[PBEsol] GaAs(110), with one OH on each top Ga and one H on each top As, band of the O-H stretch of OH bonded to Ga (4 modes per cell) at the reacting site before the step O-H* + SiMe3(NMe2) → O-SiMe3* + HNMe2, 1.4 nm² cell (remark: not checked against measurements): infrared intensity per cell for polarization perpendicular to the surface = 40 km/mol
[r2SCAN+rVV10] clean, 2×1-reconstructed (001) face of germanium, band of the scissor of AsH2 bonded to Ge (one mode per cell) at the reacting site after the step AsH3(g) → AsH2* + H* (at the two atoms of one dimer (bare Ge and bare Ge)), simulation cell of 2.6 nm² (remark: not checked against measurements; the product may have lower forms): infrared intensity per cell for polarization perpendicular to the surface = 0.4 km/mol
[rev-vdW-DF2] bare Mo(110), band of the up-and-down vibration of H bonded to three Mo (mixed with the in-plane vibration of H bonded to three Mo; one mode per cell) at the reacting site before the step Et* + H* → C2H6 (earlier: C2H6 dissociates at a bond to H), 1.1 nm² cell (remark: not checked against measurements): infrared intensity per cell for polarization perpendicular to the surface = 0.2 km/mol
[PBEsol] bare GaN(10-10), band of the antisymmetric Ga-N stretch of N bonded to three Ga and Mo (mixed with the Ga-N stretch of N bonded to three Ga and Mo; the 2nd highest in wavenumber of 3 such; one mode per cell) at the reacting site after the step MoO2Cl2 → MoO2Cl* + Cl*, 1.0 nm² cell (remark: not checked against measurements; the product may have lower forms; rough, from few k-points): total in-plane IR intensity per cell (both components added) = 280 km/mol
[r2SCAN+rVV10] OH-terminated α-cristobalite SiO2(101) with 4.9 single Si-OH groups per nm², band of the scissor of CH2 bonded to C and N (mixed with the antisymmetric deformation of CH3 bonded to C; one mode per cell) at the reacting site before the step O-Hf(NEtMe)(OH)2* + H2O → O-Hf(OH)3* + HNEtMe (earlier: Hf(NEtMe)4 binds at O-H and loses NEtMe as HNEtMe, then H2O replaces the grafted group's NEtMe with OH, releasing HNEtMe (twice)), simulation cell of 1.6 nm² (remark: not checked against measurements): infrared intensity per cell for polarization perpendicular to the surface = 0.7 km/mol
[PBEsol] clean Cu(110), band of the Mo-O stretch of O bonded to Cu and Mo (one mode per cell) at the reacting site after the step MoO2Cl2 → MoO2Cl* + Cl*, simulation cell of 1.1 nm² (remark: not checked against measurements; the product may have lower forms): infrared intensity per cell for polarization perpendicular to the surface = 10 km/mol
[rev-vdW-DF2] clean Ir(111), band of the skeletal bend at N bonded to two C and two Ir (mixed with the rock of CH3 bonded to N; the highest in wavenumber of 3 such; one mode per cell) at the reacting site after the step Ti(NMe2)4 → Ti(NMe2)3* + NMe2*, simulation cell of 1.0 nm² (remark: not checked against measurements; the product may have lower forms): infrared intensity per cell for polarization perpendicular to the surface = 0.8 km/mol
[PBEsol] aminated monoclinic HfO2(001) with 3.8 bridging NH2 and 3.8 bridging OH per nm², band of the symmetric N-H stretch of NH2 bonded to two Hf (one mode per cell) at the reacting site before the step N-H* + SiMe3(NMe2) → N-SiMe3* + HNMe2, simulation cell of 1.1 nm² (remark: not checked against measurements; rough, from few k-points): total in-plane IR intensity per cell (both components added) = 0.3 km/mol
[rev-vdW-DF2] otherwise H-passivated (110) surface of Si, band of the bend of H bonded to two Si (one mode per cell) at the reacting site after the step SiH2Cl* → SiH* + HCl(g) (at two bonded surface atoms (Si-SiH2Cl and Si-H)), simulation cell of 1.3 nm² (remark: not checked against measurements; the product may have lower forms): infrared intensity per cell for polarization perpendicular to the surface = 1.5 km/mol
[rev-vdW-DF2] AlN(10-10), with one OH on each top Al and one H on each top N, band of the O-H stretch of hydrogen-bonded OH bonded to Al (one mode per cell) at the reacting site after the step O-H* + SiMe3(NMe2) → O-SiMe3* + HNMe2, 0.9 nm² cell (remark: not checked against measurements; the product may have lower forms): infrared intensity per cell for polarization perpendicular to the surface = 4.1 km/mol
[rev-vdW-DF2] (0001)-oriented β-Si3N4 with 6.0 NH2 and 6.0 NH surface species per nm², band of the C-C stretch of CH2 bonded to C and Si (mixed with the rock of CH3 bonded to C; the higher in wavenumber of 2 such; one mode per cell) at the reacting site after the step N-H* + Si(nPr)(OMe)3 → N-Si(nPr)(OMe)2* + MeOH, simulation cell of 1.5 nm² (remark: not checked against measurements; the product may have lower forms): infrared intensity per cell for polarization perpendicular to the surface = 36 km/mol
[rev-vdW-DF2] amorphous InGaZnO4 slab bearing 6.9 OH per square nanometer of surface, band of the O-H stretch of OH bonded to Ga and In (one mode per cell) at the reacting site after the step O-SiH2(NHtBu)* + H2O → O-SiH2(OH)* + tBuNH2 (earlier: SiH2(NHtBu)2 binds at O-H and loses NHtBu as tBuNH2), simulation cell of 1.2 nm² (remark: not checked against measurements; one small patch, and a learned potential made the glass; the product may have lower forms): infrared intensity per cell for polarization perpendicular to the surface = 17 km/mol
[PBEsol] bare Ru(0001), band of the rock of CH3 bonded to Ru and Si (the 2nd highest in wavenumber of 3 such; one mode per cell) at the reacting site before the step SiMe3* → SiMe2* + Me* (earlier: SiMe3(NMe2) dissociates at its bond to NMe2), 1.0 nm² cell (remark: not checked against measurements): infrared intensity per cell for polarization perpendicular to the surface = 0.2 km/mol
[rev-vdW-DF2] bare beta-Ga2O3 (010), band of the rock of CH3 bonded to Si (the highest in wavenumber of 3 such; 3 modes per cell) at the reacting site after the step SiMe3(NMe2) → SiMe3* + NMe2*, simulation cell of 1.4 nm² (remark: not checked against measurements; the product may have lower forms): infrared intensity per cell for polarization perpendicular to the surface = 62 km/mol
[rev-vdW-DF2] bare W(110), band of the C-C stretch of CH bonded to two C and Ru (mixed with the bend of CH bonded to two C and Ru; the higher in wavenumber of 2 such; 2 modes per cell) at the reacting site after the step RuCp2 → Ru(C5H5)* + C5H5*, 1.1 nm² cell (remark: not checked against measurements; the product may have lower forms): infrared intensity per cell for polarization perpendicular to the surface = 0.2 km/mol
[rev-vdW-DF2] hydroxylated α-Al2O3(0001), with 15.3 bridging OH per nm², band of the skeletal bend at CH bonded to two C (mixed with the C-C stretch of CH bonded to two C; skeletal bend at C bonded to two C and Si; the 2nd highest in wavenumber of 4 such; one mode per cell) at the reacting site after the step O-H* + SiPh(OMe)3 → O-SiPh(OMe)2* + MeOH, 1.4 nm² cell (remark: not checked against measurements; the product may have lower forms): infrared intensity per cell for polarization perpendicular to the surface = 1.5 km/mol
[r2SCAN+rVV10] clean Al(111), band of the C-O stretch of CO bonded to Mo (the lower in wavenumber of 2 such; 4 modes per cell) at the reacting site after the step Mo(CO)6 → Mo(CO)5* + CO*, simulation cell of 1.1 nm² (remark: not checked against measurements; the product may have lower forms): infrared intensity per cell for polarization perpendicular to the surface = 63 km/mol
[PBEsol] bare In2O3(111) (bixbyite, Ia-3), band of the antisymmetric Mo-O stretch of O bonded to In and Mo (2 modes per cell) at the reacting site after the step MoO2Cl2 → MoO2Cl* + Cl*, simulation cell of 1.8 nm² (remark: not checked against measurements; other bonds also changed, which the equation doesn't show; the product may have lower forms; rough, from few k-points): total in-plane IR intensity per cell (both components added) = 990 km/mol